DFT results

2H-AlN, lithium–zinc complex (Li_Al–Zn_Al), charge 0, spin 3/2, about Cs symmetry, nucleus: Al with 4 N at 1.86 to 1.89 Å, 3.82 Å from the atom with the most spin, mean of 2 alike by PBEsol on HSE06 geometries (remark: the isotropic part lacks core polarization) => isotropic ²⁷Al hyperfine coupling a -7.19 MHz, axial ²⁷Al hyperfine coupling b (A∥ = a + 2b) 0.58 MHz